HISS predicts that O_As point defect close to the Al2O3/In0.5Ga0.5As(001) interface, As-terminated on the In0.5Ga0.5As side (d = 4.4 Å into In0.5Ga0.5As, interface 1: upper As-term. In0.5Ga0.5As(001)/Al2O3) (remark: one site in one model; a metastable level in HSE06; the same calculation in HSE06 missed its lab check) has a transition level above valence band of In0.5Ga0.5As (+1/0) of 0.79 eV.